DFT results

Cl1 Gd1 H2 O2 (P21/m) by DFT-PBE → enthalpy of formation -2.07 eV per atom
Cr2 F6 Li1 (P1) by r2SCAN+U → enthalpy of formation -2.94 eV per atom
Co2TiI7 (C2/m) by r2SCAN+U+rVV10 → enthalpy of formation -0.53 eV per atom
Al1 Sc1 Se3 (C2/m) by DFT (r2SCAN) → enthalpy of formation -1.45 eV per atom
Bi1 Cl3 (P21/c) by r2SCAN+D4 → enthalpy of formation -1.21 eV per atom [observed: Bi1 Cl3 (phase not stated): formation enthalpy = -379.1 kJ/mol (298 K)]
Li3TbHg4 (Im-3m) by DFT (r2SCAN) → enthalpy of formation -0.35 eV per atom
Os4 Ta2 W3 (I4/mmm) by DFT (r2SCAN) → enthalpy of formation 0.06 eV per atom
P1 Rh1 Sb1 (P21/c) by DFT (r2SCAN) → enthalpy of formation -0.63 eV per atom